DFT results

Within harmonic transition-state theory on rev-vdW-DF2, the reaction Mo((CH3)3CN)2(N(CH3)2)2(NH)* → Mo((CH3)3CN)2(N(CH3)2)2* + NH* on Mo/N-terminated β-Mo2N(001) (remark: this method missed its lab check on barriers) is found to have a log10 of the forward rate constant in s⁻¹ (200 °C) of 7.7, a log10 of the forward rate constant in s⁻¹ (300 °C) of 8.7, a log10 of the forward rate constant in s⁻¹ (400 °C) of 9.4 and a log10 of the backward rate constant in s⁻¹ (300 °C, per site at unit coverages) of -4.1.
SiBrCl<sub>3</sub>* dissociation into SiCl<sub>3</sub>* and Br* on the Si-terminated C49-TiSi<sub>2</sub>(021) surface (a < c < b) was studied in harmonic transition-state theory on r2SCAN+rVV10//rev-vdW-DF2 (remark: the same calculation in rev-vdW-DF2 missed its lab check on barriers; the saddle is mainly another motion than the bond's breaking), where its log10 of the forward rate constant in s⁻¹ (200 °C) equals 6.1, its log10 of the forward rate constant in s⁻¹ (300 °C) equals 7.2, its log10 of the forward rate constant in s⁻¹ (400 °C) equals 8.0, its log10 of the backward rate constant in s⁻¹ (300 °C, per site at unit coverages) equals -5.4 and its log10 of the reaction probability per collision from the gas (300 °C) equals -6.3.
the reaction Ir(CH2CHCH2)* → Ir(CH2CHCH)* + H* on Si-terminated IrSi(011) (axes b < a < c) was studied in harmonic transition-state theory on rev-vdW-DF2 (remark: this method missed its lab check on barriers; the barrier may be too low, as DFT didn't follow the whole path), where its log10 of the forward rate constant in s⁻¹ (200 °C) equals -1.7, its log10 of the forward rate constant in s⁻¹ (300 °C) equals 0.8, its log10 of the forward rate constant in s⁻¹ (400 °C) equals 2.5 and its log10 of the backward rate constant in s⁻¹ (300 °C, per site at unit coverages) equals 5.3.
Within harmonic transition-state theory on RPBE//rev-vdW-DF2, splitting of CF<sub>3</sub>C(O)<sub>2</sub>CHC(CF<sub>3</sub>)O* into co-products CHC(CF<sub>3</sub>)O* and CF<sub>3</sub>C(O)O* on the (111) face of copper is found to have a log10 of the forward rate constant in s⁻¹ (200 °C) of 7.0, a log10 of the forward rate constant in s⁻¹ (300 °C) of 8.1, a log10 of the forward rate constant in s⁻¹ (400 °C) of 8.9 and a log10 of the backward rate constant in s⁻¹ (300 °C, per site at unit coverages) of -3.4.
Within harmonic transition-state theory on r2SCAN+rVV10//rev-vdW-DF2, ScBr<sub>2</sub>(a) → ScBr(a) + Br(a) on Al<sub>3</sub>Sc(111)-Al/Sc (remark: the same calculation in rev-vdW-DF2 missed its lab check on barriers) is found to have a log10 of the forward rate constant in s⁻¹ (200 °C) of 1.6, a log10 of the forward rate constant in s⁻¹ (300 °C) of 3.5, a log10 of the forward rate constant in s⁻¹ (400 °C) of 4.8 and a log10 of the backward rate constant in s⁻¹ (300 °C, per site at unit coverages) of 11.2.
*CH<sub>2</sub>CHC(CCH)CHC → *CHCHC(CCH)CHC + *H over Ru(10-15) was studied in harmonic transition-state theory on optB88-vdW//rev-vdW-DF2 (remark: the same calculation in rev-vdW-DF2 missed its lab check on barriers), where its log10 of the forward rate constant in s⁻¹ (200 °C) equals 7.5, its log10 of the forward rate constant in s⁻¹ (300 °C) equals 8.4, its log10 of the forward rate constant in s⁻¹ (400 °C) equals 9.1 and its log10 of the backward rate constant in s⁻¹ (300 °C, per site at unit coverages) equals 7.2.
the reaction Rh(CH2CHCH2)(CO)* → Rh(CH2CHCH2)* + CO* on Si-terminated MnP-type RhSi(011) (axes b < a < c) was studied in harmonic transition-state theory on rev-vdW-DF2 (remark: this method missed its lab check on barriers; only an estimate, as no saddle converged), where its log10 of the forward rate constant in s⁻¹ (200 °C) equals -2.2, its log10 of the forward rate constant in s⁻¹ (300 °C) equals 0.3, its log10 of the forward rate constant in s⁻¹ (400 °C) equals 2.1 and its log10 of the backward rate constant in s⁻¹ (300 °C, per site at unit coverages) equals 3.9.
Within harmonic transition-state theory on rev-vdW-DF2, the reaction Rh(EtCp)(cod)* + O* → Rh(cyclo[CH2CH2CHCHCH2CHCHCH])(EtCp)* + OH* on Rh(111) (cod: 1,5-cyclooctadiene) (remark: this method missed its lab check on barriers) is found to have a log10 of the forward rate constant in s⁻¹ (200 °C, per site at unit coverages) of 0.5, a log10 of the forward rate constant in s⁻¹ (300 °C, per site at unit coverages) of 2.6, a log10 of the forward rate constant in s⁻¹ (400 °C, per site at unit coverages) of 4.1 and a log10 of the backward rate constant in s⁻¹ (300 °C, per site at unit coverages) of -10.5.
Within harmonic transition-state theory on r2SCAN+rVV10//rev-vdW-DF2, SiO* dissociation to O* and Si* on the Si-terminated (112) surface of tetragonal MoSi<sub>2</sub> (remark: the same calculation in rev-vdW-DF2 missed its lab check on barriers; the surface itself rearranges) is found to have a log10 of the forward rate constant in s⁻¹ (200 °C) of 2.2, a log10 of the forward rate constant in s⁻¹ (300 °C) of 4.1 and a log10 of the forward rate constant in s⁻¹ (400 °C) of 5.3.
F atom transfer from adsorbed SiF<sub>2</sub>CH<sub>3</sub> to the Si-terminated TaSi<sub>2</sub>(10-12) surface, leaving SiFCH<sub>3</sub>* was studied in harmonic transition-state theory on r2SCAN+rVV10//rev-vdW-DF2 (remark: the same calculation in rev-vdW-DF2 missed its lab check on barriers; the saddle has no imaginary mode on a rigid slab), where its log10 of the forward rate constant in s⁻¹ (200 °C) equals 9.0, its log10 of the forward rate constant in s⁻¹ (300 °C) equals 9.8 and its log10 of the forward rate constant in s⁻¹ (400 °C) equals 10.3.
splitting of Mo(PF<sub>3</sub>)<sub>6</sub>* into co-products Mo(PF<sub>3</sub>)<sub>5</sub>* and PF<sub>3</sub>* on the (110) face of molybdenum was studied in harmonic transition-state theory on optB88-vdW//rev-vdW-DF2 (remark: the same calculation in rev-vdW-DF2 missed its lab check on barriers; only an estimate, as no saddle converged; a reactant or product has no intact minimum; further bonds break past the saddle), where its log10 of the forward rate constant in s⁻¹ (200 °C) equals 2.6, its log10 of the forward rate constant in s⁻¹ (300 °C) equals 4.3, its log10 of the forward rate constant in s⁻¹ (400 °C) equals 5.5 and its log10 of the reaction probability per collision from the gas (300 °C) equals -8.8.
the reaction AlH2* + CuCl* → AlH2Cl* + Cu* on Al-terminated θ-CuAl2(001) was studied in harmonic transition-state theory on optB88-vdW//rev-vdW-DF2 (remark: the same calculation in rev-vdW-DF2 missed its lab check on barriers; the saddle is only one stage's, and another may be higher; a lower minimum lies just before the saddle; DFT didn't follow the whole path), where its log10 of the forward rate constant in s⁻¹ (200 °C, per site at unit coverages) equals 9.0, its log10 of the forward rate constant in s⁻¹ (300 °C, per site at unit coverages) equals 9.6 and its log10 of the forward rate constant in s⁻¹ (400 °C, per site at unit coverages) equals 10.1.
the reaction SiCl* → Cl* + Si* on W(110) was studied in harmonic transition-state theory on RPBE//rev-vdW-DF2 (remark: the saddle is mainly another motion than the bond's breaking), where its log10 of the forward rate constant in s⁻¹ (200 °C) equals 6.4, its log10 of the forward rate constant in s⁻¹ (300 °C) equals 7.4, its log10 of the forward rate constant in s⁻¹ (400 °C) equals 8.1 and its log10 of the backward rate constant in s⁻¹ (300 °C, per site at unit coverages) equals 5.0.
Within harmonic transition-state theory on RPBE//rev-vdW-DF2, cyclo[C(CH<sub>2</sub>CH<sub>3</sub>)(SiI<sub>2</sub>)CHCHCHCH]* to cyclo[C(CH<sub>2</sub>CH<sub>3</sub>)(SiI)CHCHCHCH]* + I* over Ru/Si-terminated CsCl-type RuSi(110) is found to have a log10 of the forward rate constant in s⁻¹ (200 °C) of 3.0, a log10 of the forward rate constant in s⁻¹ (300 °C) of 4.3, a log10 of the forward rate constant in s⁻¹ (400 °C) of 5.3 and a log10 of the backward rate constant in s⁻¹ (300 °C, per site at unit coverages) of 5.9.
the reaction TiI4* + AlH2* → AlH2I* + TiI3* on the Al-terminated Al3Ti(110) surface was studied in harmonic transition-state theory on RPBE//rev-vdW-DF2, where its log10 of the forward rate constant in s⁻¹ (200 °C, per site at unit coverages) equals 9.5, its log10 of the forward rate constant in s⁻¹ (300 °C, per site at unit coverages) equals 10.1, its log10 of the forward rate constant in s⁻¹ (400 °C, per site at unit coverages) equals 10.5 and its log10 of the backward rate constant in s⁻¹ (300 °C, per site at unit coverages) equals 6.7.
the reaction CH3N(CH3)CHC* → N(CH3)2* + CHC* on Al/Ni-terminated NiAl(110) was studied in harmonic transition-state theory on r2SCAN+rVV10//rev-vdW-DF2 (remark: the same calculation in rev-vdW-DF2 missed its lab check on barriers), where its log10 of the forward rate constant in s⁻¹ (200 °C) equals 2.1, its log10 of the forward rate constant in s⁻¹ (300 °C) equals 4.3, its log10 of the forward rate constant in s⁻¹ (400 °C) equals 5.8 and its log10 of the backward rate constant in s⁻¹ (300 °C, per site at unit coverages) equals 7.1.
the reaction AlH3Cl* + RuCl3* → RuHCl3* + AlH2Cl* on the Al-terminated RuAl(100) surface was studied in harmonic transition-state theory on optB88-vdW//rev-vdW-DF2 (remark: the same calculation in rev-vdW-DF2 missed its lab check on barriers; a bond is so stretched that an adsorbate may be little more than its pieces; the barrier may be far too high, as the path may not begin at the reactant's lowest pose; no saddle was found on the path), where its log10 of the forward rate constant in s⁻¹ (200 °C, per site at unit coverages) equals 5.7, its log10 of the forward rate constant in s⁻¹ (300 °C, per site at unit coverages) equals 7.3 and its log10 of the forward rate constant in s⁻¹ (400 °C, per site at unit coverages) equals 8.4.
Within harmonic transition-state theory on optB88-vdW//rev-vdW-DF2, the reaction Co(acac)2* → Co(CH3C(O)CHC(CH2)O)(acac)* + H* on Co/Si-terminated CoSi(100) (acac: acetylacetonate) (remark: the same calculation in rev-vdW-DF2 missed its lab check on barriers) is found to have a log10 of the forward rate constant in s⁻¹ (200 °C) of 4.9, a log10 of the forward rate constant in s⁻¹ (300 °C) of 6.0, a log10 of the forward rate constant in s⁻¹ (400 °C) of 6.8, a log10 of the backward rate constant in s⁻¹ (300 °C, per site at unit coverages) of 9.9 and a log10 of the reaction probability per collision from the gas (300 °C) of 0.0.
Within harmonic transition-state theory on RPBE//rev-vdW-DF2, CH<sub>3</sub>CH(CH<sub>2</sub>)NCHCNC_ad → CH<sub>3</sub>C(CH<sub>2</sub>)NCHCNC_ad + H_ad on δ-Ni<sub>2</sub>Si (100) (Ni-terminated, axes b < a < c) is found to have a log10 of the forward rate constant in s⁻¹ (200 °C) of 5.5, a log10 of the forward rate constant in s⁻¹ (300 °C) of 6.8, a log10 of the forward rate constant in s⁻¹ (400 °C) of 7.7 and a log10 of the backward rate constant in s⁻¹ (300 °C, per site at unit coverages) of 6.2.
the reaction COH* → OH* + C* on Sc/Si-terminated ScSi(010) (axes c < a < b) was studied in harmonic transition-state theory on optB88-vdW//rev-vdW-DF2 (remark: the same calculation in rev-vdW-DF2 missed its lab check on barriers; the program warned about an electronic state; no saddle, as the path falls straight to the products), where its log10 of the forward rate constant in s⁻¹ (200 °C) equals 12.3, its log10 of the forward rate constant in s⁻¹ (300 °C) equals 12.3 and its log10 of the forward rate constant in s⁻¹ (400 °C) equals 12.4.
Within harmonic transition-state theory on optB88-vdW//rev-vdW-DF2, the reaction SiH2I2* → SiH2I* + I* on Si-terminated PtSi(011) (axes b < a < c) (remark: the same calculation in rev-vdW-DF2 missed its lab check on barriers) is found to have a log10 of the forward rate constant in s⁻¹ (200 °C) of 11.3, a log10 of the forward rate constant in s⁻¹ (300 °C) of 11.5, a log10 of the forward rate constant in s⁻¹ (400 °C) of 11.7, a log10 of the backward rate constant in s⁻¹ (300 °C, per site at unit coverages) of -0.9 and a log10 of the reaction probability per collision from the gas (300 °C) of -0.2.
SiH<sub>2</sub>I(a) → SiHI(a) + H(a) on NiSi(111)-Ni/Si was studied in harmonic transition-state theory on optB88-vdW//rev-vdW-DF2 (remark: the same calculation in rev-vdW-DF2 missed its lab check on barriers), where its log10 of the forward rate constant in s⁻¹ (200 °C) equals 6.8, its log10 of the forward rate constant in s⁻¹ (300 °C) equals 7.9, its log10 of the forward rate constant in s⁻¹ (400 °C) equals 8.6 and its log10 of the backward rate constant in s⁻¹ (300 °C, per site at unit coverages) equals 3.8.
the reaction Ni(tmeda)Cl2* → Ni(CH3N(CH3)CH2CHN(CH3)CH3)Cl2* + H* on Si-terminated NiSi2(111) (tmeda: tetramethylethylenediamine) was studied in harmonic transition-state theory on rev-vdW-DF2 (remark: this method missed its lab check on barriers; a much lower path may exist; it probably has a faster way to split), where its log10 of the forward rate constant in s⁻¹ (200 °C) equals -13.2, its log10 of the forward rate constant in s⁻¹ (300 °C) equals -8.5, its log10 of the forward rate constant in s⁻¹ (400 °C) equals -5.2, its log10 of the backward rate constant in s⁻¹ (300 °C, per site at unit coverages) equals -2.5 and its log10 of the reaction probability per collision from the gas (300 °C) equals -11.8.
Within harmonic transition-state theory on r2SCAN+rVV10//rev-vdW-DF2, the reaction Ti(HI)(NH)I2* → Ti(NH)I2* + HI* on N/Ti-terminated TiN(100) (remark: the same calculation in rev-vdW-DF2 missed its lab check on barriers) is found to have a log10 of the forward rate constant in s⁻¹ (200 °C) of 11.9, a log10 of the forward rate constant in s⁻¹ (300 °C) of 12.0, a log10 of the forward rate constant in s⁻¹ (400 °C) of 12.1 and a log10 of the backward rate constant in s⁻¹ (300 °C, per site at unit coverages) of 12.2.
Within harmonic transition-state theory on optB88-vdW//rev-vdW-DF2, the reaction AlCpI2* → AlCpI* + I* on Al/Ir-terminated IrAl(110) (remark: the same calculation in rev-vdW-DF2 missed its lab check on barriers; no saddle was found on the path) is found to have a log10 of the forward rate constant in s⁻¹ (200 °C) of 10.2, a log10 of the forward rate constant in s⁻¹ (300 °C) of 10.9, a log10 of the forward rate constant in s⁻¹ (400 °C) of 11.3, a log10 of the backward rate constant in s⁻¹ (300 °C, per site at unit coverages) of 7.7 and a log10 of the reaction probability per collision from the gas (300 °C) of 0.0.
SiO* → O* + Si* on the Si-terminated (110) surface of Mo<sub>5</sub>Si<sub>3</sub> was studied in harmonic transition-state theory on rev-vdW-DF2 (remark: this method missed its lab check on barriers), where its log10 of the forward rate constant in s⁻¹ (200 °C) equals 8.7, its log10 of the forward rate constant in s⁻¹ (300 °C) equals 9.4, its log10 of the forward rate constant in s⁻¹ (400 °C) equals 10.0, its log10 of the backward rate constant in s⁻¹ (300 °C, per site at unit coverages) equals 7.8 and its log10 of the reaction probability per collision from the gas (300 °C) equals 0.0.
Within harmonic transition-state theory on r2SCAN+rVV10//rev-vdW-DF2, the reaction NHNH* → 2 NH* on Ir(111) (remark: the same calculation in rev-vdW-DF2 missed its lab check on barriers) is found to have a log10 of the forward rate constant in s⁻¹ (200 °C) of 2.2, a log10 of the forward rate constant in s⁻¹ (300 °C) of 4.0, a log10 of the forward rate constant in s⁻¹ (400 °C) of 5.4, a log10 of the backward rate constant in s⁻¹ (300 °C, per site at unit coverages) of -10.3 and a log10 of the reaction probability per collision from the gas (300 °C) of 0.0.
Within harmonic transition-state theory on RPBE//rev-vdW-DF2, H abstraction from adsorbed SiH<sub>3</sub>OC(CH<sub>3</sub>)(CHC(CH<sub>3</sub>)(O)), giving SiH<sub>2</sub>OC(CH<sub>3</sub>)(CHC(CH<sub>3</sub>)(O))* + H*, on Pt(111) (remark: a lower, chelated state may have been missed; it probably has a faster way to split; the saddle is mainly another motion than the bond's breaking; the reactant is unbound in this method, so this means little) is found to have a log10 of the forward rate constant in s⁻¹ (200 °C) of 11.9, a log10 of the forward rate constant in s⁻¹ (300 °C) of 11.9 and a log10 of the forward rate constant in s⁻¹ (400 °C) of 12.0.
the reaction Ta(NH)F* → TaF* + NH* on N-terminated ε-TaN(10-11) was studied in harmonic transition-state theory on optB88-vdW//rev-vdW-DF2 (remark: the same calculation in rev-vdW-DF2 missed its lab check on barriers; the saddle has no imaginary mode on a rigid slab), where its log10 of the forward rate constant in s⁻¹ (200 °C) equals 4.8, its log10 of the forward rate constant in s⁻¹ (300 °C) equals 6.1, its log10 of the forward rate constant in s⁻¹ (400 °C) equals 7.1 and its log10 of the backward rate constant in s⁻¹ (300 °C, per site at unit coverages) equals 7.9.
the reaction Al(CH3)2BrCl* → Al(CH3)2Cl* + Br* on Al-terminated Al3Ta(110) was studied in harmonic transition-state theory on r2SCAN+rVV10//rev-vdW-DF2 (remark: the same calculation in rev-vdW-DF2 missed its lab check on barriers), where its log10 of the forward rate constant in s⁻¹ (200 °C) equals 6.1, its log10 of the forward rate constant in s⁻¹ (300 °C) equals 7.3, its log10 of the forward rate constant in s⁻¹ (400 °C) equals 8.1 and its log10 of the backward rate constant in s⁻¹ (300 °C, per site at unit coverages) equals 4.2.